Calculated properties

* K₅CuO₂(O₂) (Cccm), (111) slab: r2SCAN+U (remark: perhaps lowered by a distortion) surface energy per unit area 0.43 J m⁻²